DFT results

r2SCAN on r2SCAN+rVV10 geometries gives a C atom (bonded to 3 H and C) of intact adsorbed BuOH on pristine cobalt (0001) substrate (coverage 1.19 per nm²) a Bader atomic charge q(C) in the electronic ground state of 0.02 e.

r2SCAN on r2SCAN+rVV10 geometries predicts that a C atom (in C2F3; bonded to 2 F and C, and to Si of the surface) of reacted hexafluorobutadiene (split into C2F3 (on N and Si), C2F2 (on N and Si) and F (on Si)) on pristine β-Si3N4(0001) (coverage 0.67 per nm²) (remark: the surface is metastable, as it has a lower form; other products may be lower; less sure, as electrons probably drifted into a level that the hole pulls down) has a C Bader charge (core-hole state, incl. hole charge) of 0.09 e and a Bader electrons gained by the adsorbate upon core-hole creation (overestimates the charge transfer) of 0.51.

r2SCAN on r2SCAN+rVV10 geometries gives a C atom (in a molecule with no bond to the surface; bonded to 2 H and 2 C) of intact adsorbed (2,4-dimethylpentadienyl)(ethylcyclopentadienyl)ruthenium on OH-terminated amorphous Al2O3 (7.2 OH nm⁻²) (coverage 0.90 per nm²) (remark: one small patch, and a learned potential made the glass; the surface is metastable, as it has a lower form) a Bader atomic charge q(C) in the electronic ground state of 0.09 e, a C Bader charge (core-hole state, incl. hole charge) of -1.08 e and a Bader electrons gained by the adsorbate upon core-hole creation (overestimates the charge transfer) of 0.06.

r2SCAN on r2SCAN+rVV10 geometries predicts that a C atom (in C6H14N; bonded to H, N and 2 C; one of 2 alike) of the adsorbed product of the step SiH3(NiPr2) → SiH3* + NiPr2* on bare rutile TiO2(110) (coverage 0.87 per nm²) (remark: the product may have lower forms) has a Bader atomic charge q(C) in the electronic ground state of 0.37 e, a C Bader charge (core-hole state, incl. hole charge) of -0.72 e and a Bader electrons gained by the adsorbate upon core-hole creation (overestimates the charge transfer) of 0.25.